Computed values

## the aqueous cleavage of the Si-N bond of SiCl(OH)2-NHSiH3 (a cluster model of nitride with leftover Cl) by acid hydrolysis with H3O⁺, 3 further explicit waters, etchant at 1 mol/L, associative path
ωB97M-V/C-PCM//B3LYP-D4 results
remark: this method missed its lab check; ωB97M-V's Si-N barriers are far below those from measured etch rates
activation free energy at 25 °C (largest rise from the reactants or any earlier minimum): 49.8 kJ/mol
base-10 logarithm of the per-bond Eyring rate in s⁻¹ at 25 °C and an etchant concentration of 1 mol L⁻¹: 4.1

## hydrolysis of the Si–Sn bond in the SiGeSn cluster model SiH₃-SnH₃ by H2O in aqueous solution, 3 further explicit waters, in pure water, direct path with no adduct
LC-ωPBE-D3(BJ)/SMD//B3LYP-D4 results
remark: this method missed its lab check
activation free energy at 25 °C (largest rise from the reactants or any earlier minimum): 92.0 kJ/mol
per-bond log10 TST rate (rate in s⁻¹) in water alone at T = 25 °C: -3.3

## reaction in water in which HO₂⁻ retains its O–O bond while cleaving the Si–O bond of a Si(OH)F₂-OSiH₃ cluster used to model SiO₂, 3 further explicit waters, etchant at 1 mol/L, associative path
DLPNO-CCSD(T)/CBS//B3LYP-D4 plus ωB97M-V/SMD solvation results
remark: this method missed its lab check
overall free-energy barrier ΔG‡ (25 °C, largest climb from the reactants or any earlier minimum, even an off-pathway one): 93.6 kJ/mol
base-10 logarithm of the per-bond Eyring rate in s⁻¹ at 25 °C and an etchant concentration of 1 mol L⁻¹: -3.6

## the aqueous cleavage of the Si-N bond of Si(NH2)3-N(CH3)SiH3 (a cluster model of SiCN) by acid hydrolysis with H3O⁺, 3 further explicit waters, etchant at 1 mol/L, associative path
LC-ωPBE-D3(BJ)/SMD//B3LYP-D4 results
remark: this method missed its lab check; probably overstates the barrier, as another protonated group would leave first; ωB97M-V's Si-N barriers are far below those from measured etch rates
activation free energy at 25 °C (largest rise from the reactants or any earlier minimum): 64.3 kJ/mol
base-10 logarithm of the per-bond Eyring rate in s⁻¹ at 25 °C and an etchant concentration of 1 mol L⁻¹: 1.5

## the aqueous oxidation of the Si-Si bond of Si(OH)3-SiH2OH (a cluster model of silicon) by HO2⁻, 3 further explicit waters, etchant at 1 mol/L, an alternative to the lowest path found, multistep oxidation
ωB97M-V/SMD//B3LYP-D4 results
remark: this method missed its lab check
activation free energy at 25 °C (largest rise from the reactants or any earlier minimum): 28.0 kJ/mol

## the aqueous cleavage of the Si-Cl bond of Si(OH)3-Cl by OH⁻, 3 further explicit waters, etchant at 1 mol/L, direct path with no adduct
ωB97M-V/C-PCM//B3LYP-D4 results
remark: this method missed its lab check
activation free energy at 25 °C (largest rise from the reactants or any earlier minimum): 39.5 kJ/mol
base-10 logarithm of the per-bond Eyring rate in s⁻¹ at 25 °C and an etchant concentration of 1 mol L⁻¹: 5.9

## Ti–O bond cleavage in Ti(OH)₂F-OTi(OH)₃ (a cluster model of TiO₂) by HCl in aqueous solution, 3 further explicit waters, etchant at 1 mol/L, its parts already together, a path on which the metal first binds the new group
r2SCAN-D4/SMD//B3LYP-D4 results
remark: this method missed its lab check; the metal has fewer neighbors than in many solids, so may react far more easily than its film; the metal may hold too few waters; ωB97M-V's barriers on metals are below measured ones; forms with a further bridge, which can be much lower, were left out
activation free energy at 25 °C (largest rise from the reactants or any earlier minimum): 35.2 kJ/mol
log10 of the Eyring rate constant per bond (s⁻¹) at 25 °C and 1 M preassociated etchant: 6.6

## the aqueous cleavage of the Si-C bond of Si(OH)3-CH3 (a cluster model of a low-k organosilicate) by HF, 3 further explicit waters, etchant at 1 mol/L, an alternative to the lowest path found, associative path
DLPNO-CCSD(T)/CBS//B3LYP-D4 plus ωB97M-V/SMD solvation results
remark: this method missed its lab check
activation free energy at 25 °C (largest rise from the reactants or any earlier minimum): 181.1 kJ/mol

## acidic Si–O hydrolysis (cluster: Si(OH)₃-OSi(OH)₃, model for: SiO₂, etchant: aq. H₃O⁺), 2 further explicit waters, etchant at 1 mol/L, associative path
LC-ωPBE-D3(BJ)/SMD//B3LYP-D4 results
remark: this method missed its lab check; probably too high, as the hydronium must stay beside the bond
activation free energy at 25 °C (largest rise from the reactants or any earlier minimum): 86.8 kJ/mol
base-10 logarithm of the per-bond Eyring rate in s⁻¹ at 25 °C and an etchant concentration of 1 mol L⁻¹: -2.4

## the aqueous oxidation of the Si-Si bond of SiH2(OH)-Si(GeH3)3 (a cluster model of SiGe) by peracetic acid, 3 further explicit waters, etchant at 1 mol/L, multistep oxidation
ωB97M-V/C-PCM//B3LYP-D4 results
remark: this method missed its lab check
activation free energy at 25 °C (largest rise from the reactants or any earlier minimum): 92.0 kJ/mol
base-10 logarithm of the per-bond Eyring rate in s⁻¹ at 25 °C and an etchant concentration of 1 mol L⁻¹: -3.3

## aqueous cleavage of the Si-H bond of Si(SiH3)(NH2)(OH)-H (a cluster model of silicon with nitrogen) by OH⁻, 3 further explicit waters, etchant at 1 mol/L, associative path
ωB97M-V/SMD//B3LYP-D4 results
remark: this method missed its lab check
activation free energy at 25 °C (largest rise from the reactants or any earlier minimum): 44.6 kJ/mol
base-10 logarithm of the per-bond Eyring rate in s⁻¹ at 25 °C and an etchant concentration of 1 mol L⁻¹: 5.0
log10 of the dilute-limit bimolecular TST rate constant per bond in M⁻¹ s⁻¹ at 25 °C: 5.8

## the aqueous cleavage of the Si-O bond of Si(OH)3-OB(OH)3⁻ (a cluster model of borosilicate glass) by H3PO4, 3 further explicit waters, etchant at 1 mol/L, associative path
r2SCAN-D4/SMD//B3LYP-D4 results
remark: this method missed its lab check
activation free energy at 25 °C (largest rise from the reactants or any earlier minimum): 57.5 kJ/mol
base-10 logarithm of the per-bond Eyring rate in s⁻¹ at 25 °C and an etchant concentration of 1 mol L⁻¹: 2.7

## the aqueous cleavage of the Si-O bond of Si(OH)3-OAl(OH)3⁻ (a cluster model of a silicate of Al) by water, 3 further explicit waters, in pure water, an alternative to the lowest path found, associative path
ωB97M-V/C-PCM//B3LYP-D4 results
remark: this method missed its lab check; the metal has fewer neighbors than in many solids, so may react far more easily than its film; the metal may hold too few waters; forms with a further bridge, which can be much lower, were left out
activation free energy at 25 °C (largest rise from the reactants or any earlier minimum): 119.3 kJ/mol

## oxidation of the Ge-Ge bond in the SiGe cluster model Ge(GeH₃)(SiH₃)(OH)-GeH₃ by aqueous H₂O₂, 3 further explicit waters, etchant at 1 mol/L, multistep oxidation
PBE0-D3(BJ)/SMD//B3LYP-D4 results
remark: this method missed its lab check; ωB97M-V's barriers for Ge and SiGe are far above those from measured etch rates
activation free energy at 25 °C (largest rise from the reactants or any earlier minimum): 134.5 kJ/mol
base-10 logarithm of the per-bond Eyring rate in s⁻¹ at 25 °C and an etchant concentration of 1 mol L⁻¹: -10.8

## aqueous cleavage of the Si-O bond of SiH2(OSiH3)-OSiH3 (a cluster model of hydrogen silsesquioxane) by water (helped by H3PO4), 3 further explicit waters, etchant at 1 mol/L, associative path
r2SCAN-D4/SMD//B3LYP-D4 results
remark: this method missed its lab check
activation free energy at 25 °C (largest rise from the reactants or any earlier minimum): 66.4 kJ/mol
base-10 logarithm of the per-bond Eyring rate in s⁻¹ at 25 °C and an etchant concentration of 1 mol L⁻¹: 1.2

## breaking of the B–F bond in aqueous [BF₃-F]⁻ by the OH⁻ ion, 3 further explicit waters, etchant at 1 mol/L, direct path with no adduct
r2SCAN-D4/SMD//B3LYP-D4 results
remark: this method missed its lab check; continuum solvation is poor at so high a charge
activation free energy at 25 °C (largest rise from the reactants or any earlier minimum): 182.4 kJ/mol
base-10 logarithm of the per-bond Eyring rate in s⁻¹ at 25 °C and an etchant concentration of 1 mol L⁻¹: -19.2

## the aqueous cleavage of the Ge-O bond of GeF3-OGe(OH)3 (a cluster model of GeO2) by HF with H3O⁺, 3 further explicit waters, etchant at 1 mol/L, its parts already together, associative path
LC-ωPBE-D3(BJ)/SMD//B3LYP-D4 results
remark: this method missed its lab check
activation free energy at 25 °C (largest rise from the reactants or any earlier minimum): 42.1 kJ/mol
log10 of the Eyring rate constant per bond (s⁻¹) at 25 °C and 1 M preassociated etchant: 5.4

## aqueous cleavage of the Si-O bond of Si(OH)3-OAs(OH)2 (a cluster model of arsenic-doped oxide) by water, 3 further explicit waters, in pure water, an alternative to the lowest path found, associative path
PBE0-D3(BJ)/SMD//B3LYP-D4 results
remark: this method missed its lab check
activation free energy at 25 °C (largest rise from the reactants or any earlier minimum): 76.3 kJ/mol

## aqueous cleavage of the Hf-N bond of Hf(NH2)3-NHHf(NH2)3 (a cluster model of a nitrogen-rich nitride of Hf) by F⁻, 3 further explicit waters, etchant at 1 mol/L, a path on which the metal first binds the new group
LC-ωPBE-D3(BJ)/SMD//B3LYP-D4 results
remark: this method missed its lab check; the metal has fewer neighbors than in many solids, so may react far more easily than its film; the metal may hold too few waters; ωB97M-V's barriers on metals are below measured ones; forms with a further bridge, which can be much lower, were left out
activation free energy at 25 °C (largest rise from the reactants or any earlier minimum): 34.4 kJ/mol
base-10 logarithm of the per-bond Eyring rate in s⁻¹ at 25 °C and an etchant concentration of 1 mol L⁻¹: 6.8

## H₃PO₄-aided reaction of Si(NH₂)₂(OH)-NHSiH₃ (SiN cluster model) with liquid water to break the Si-N bond, 3 further explicit waters, etchant at 1 mol/L, associative path
ωB97M-V/SMD//B3LYP-D4 results
remark: this method missed its lab check; probably overstates the barrier, as another protonated group would leave first; ωB97M-V's Si-N barriers are far below those from measured etch rates
activation free energy at 25 °C (largest rise from the reactants or any earlier minimum): 47.5 kJ/mol
base-10 logarithm of the per-bond Eyring rate in s⁻¹ at 25 °C and an etchant concentration of 1 mol L⁻¹: 4.5

## aqueous-phase reaction of HF₂⁻ with Si(OH)₃-SiH₃ (Si cluster model) that breaks the Si-Si bond, 1 further explicit water, etchant at 1 mol/L, associative path
LC-ωPBE-D3(BJ)/SMD//B3LYP-D4 results
remark: this method missed its lab check; with so few waters the separated reactants lie too high, so the etchant seems too reactive
activation free energy at 25 °C (largest rise from the reactants or any earlier minimum): 74.0 kJ/mol
base-10 logarithm of the per-bond Eyring rate in s⁻¹ at 25 °C and an etchant concentration of 1 mol L⁻¹: -0.2

## the aqueous cleavage of the Si-O bond of SiF3-OSi(OH)3 (a cluster model of SiO2) by water (helped by HF), 3 further explicit waters, etchant at 1 mol/L, associative path
LC-ωPBE-D3(BJ)/SMD//B3LYP-D4 results
remark: this method missed its lab check
overall free-energy barrier ΔG‡ (25 °C, largest climb from the reactants or any earlier minimum, even an off-pathway one): 54.2 kJ/mol
base-10 logarithm of the per-bond Eyring rate in s⁻¹ at 25 °C and an etchant concentration of 1 mol L⁻¹: 3.3

## the aqueous cleavage of the B-N bond of B(OH)2-NHB(NH2)2 (a cluster model of boron nitride) by water, 3 further explicit waters, in pure water, associative path
DLPNO-CCSD(T)/CBS//B3LYP-D4 plus ωB97M-V/SMD solvation results
remark: this method missed its lab check
activation free energy at 25 °C (largest rise from the reactants or any earlier minimum): 101.3 kJ/mol
per-bond log10 TST rate (rate in s⁻¹) in water alone at T = 25 °C: -5.0

## the aqueous cleavage of the Sn-O bond of Sn(CH3)(OH)2-OSn(OH)2CH3 (a cluster model of a tin-oxo resist) by NH3, 3 further explicit waters, etchant at 1 mol/L, a path on which the metal first binds the new group
ωB97M-V/C-PCM//B3LYP-D4 results
remark: this method missed its lab check; the metal has fewer neighbors than in many solids, so may react far more easily than its film; the metal may hold too few waters; ωB97M-V's barriers on metals are below measured ones; forms with a further bridge, which can be much lower, were left out
activation free energy at 25 °C (largest rise from the reactants or any earlier minimum): 30.6 kJ/mol
base-10 logarithm of the per-bond Eyring rate in s⁻¹ at 25 °C and an etchant concentration of 1 mol L⁻¹: 7.4

## silicon–carbon bond cleavage by the F⁻ ion in water for SiC or SiCO modeled as the cluster Si(CH₂SiH₃)(OH)₂-CH₂SiH₃, 3 further explicit waters, etchant at 1 mol/L, associative path
LC-ωPBE-D3(BJ)/SMD//B3LYP-D4 results
remark: this method missed its lab check
activation free energy at 25 °C (largest rise from the reactants or any earlier minimum): 162.4 kJ/mol
base-10 logarithm of the per-bond Eyring rate in s⁻¹ at 25 °C and an etchant concentration of 1 mol L⁻¹: -15.7

## the aqueous cleavage of the Si-O bond of Si(OH)3-OH by HF with HCl, 3 further explicit waters, etchant at 1 mol/L, its parts already together, associative path
LC-ωPBE-D3(BJ)/SMD//B3LYP-D4 results
remark: this method missed its lab check
activation free energy at 25 °C (largest rise from the reactants or any earlier minimum): 61.0 kJ/mol
log10 of the Eyring rate constant per bond (s⁻¹) at 25 °C and 1 M preassociated etchant: 2.1

## aqueous cleavage of the Ge-O bond of Ge(GeH3)3-OGeH3 (a cluster model of germanium's native oxide) by water, 3 further explicit waters, in pure water, direct path with no adduct
PBE0-D3(BJ)/SMD//B3LYP-D4 results
remark: this method missed its lab check
activation free energy at 25 °C (largest rise from the reactants or any earlier minimum): 100.8 kJ/mol
per-bond log10 TST rate (rate in s⁻¹) in water alone at T = 25 °C: -4.9

## cleavage of the Si–H bond in the Si(GeH₃)₂F–H cluster model of SiGe by HF₂⁻ in aqueous solution, 3 further explicit waters, etchant at 1 mol/L, associative path
ωB97M-V/SMD//B3LYP-D4 results
remark: this method missed its lab check; B3LYP-D4 and ωB97M-V disagree, so the saddle may be misplaced
activation free energy at 25 °C (largest rise from the reactants or any earlier minimum): 58.9 kJ/mol
base-10 logarithm of the per-bond Eyring rate in s⁻¹ at 25 °C and an etchant concentration of 1 mol L⁻¹: 2.5
log10 of the dilute-limit bimolecular TST rate constant per bond in M⁻¹ s⁻¹ at 25 °C: 2.5

## OH⁻ attack on SiH₃-Cl in water leading to Si–Cl cleavage, 3 further explicit waters, etchant at 1 mol/L, direct path with no adduct
ωB97M-V/SMD//B3LYP-D4 results
remark: this method missed its lab check; rough, as its top isn't a saddle
activation free energy at 25 °C (largest rise from the reactants or any earlier minimum): 33.0 kJ/mol
base-10 logarithm of the per-bond Eyring rate in s⁻¹ at 25 °C and an etchant concentration of 1 mol L⁻¹: 7.0

## breaking of the Si-N bond in a cluster model of SiCN, Si(CH₃)(NH₂)₂-NHSiH₃, on reaction with HF₂⁻ in the aqueous phase, 3 further explicit waters, etchant at 1 mol/L, associative path
PBE0-D3(BJ)/SMD//B3LYP-D4 results
remark: this method missed its lab check; probably overstates the barrier, as another protonated group would leave first; ωB97M-V's Si-N barriers are far below those from measured etch rates
activation free energy at 25 °C (largest rise from the reactants or any earlier minimum): 70.8 kJ/mol
base-10 logarithm of the per-bond Eyring rate in s⁻¹ at 25 °C and an etchant concentration of 1 mol L⁻¹: 0.4

## Si–O bond cleavage in Si(OH)₂F-OSi(OH)₃ (a cluster model of SiO₂) by H₃PO₄ in aqueous solution, 3 further explicit waters, etchant at 1 mol/L, associative path
r2SCAN-D4/SMD//B3LYP-D4 results
remark: this method missed its lab check
activation free energy at 25 °C (largest rise from the reactants or any earlier minimum): 46.5 kJ/mol
base-10 logarithm of the per-bond Eyring rate in s⁻¹ at 25 °C and an etchant concentration of 1 mol L⁻¹: 4.7

## the aqueous cleavage of the Si-O bond of Si(OH)2-O in the ring Si(OH)2O(SiH2O)4 (a cluster model of SiO2) by HF, 3 further explicit waters, etchant at 1 mol/L, associative path
ωB97M-V/C-PCM//B3LYP-D4 results
remark: this method missed its lab check
activation free energy at 25 °C (largest rise from the reactants or any earlier minimum): 55.4 kJ/mol
base-10 logarithm of the per-bond Eyring rate in s⁻¹ at 25 °C and an etchant concentration of 1 mol L⁻¹: 3.1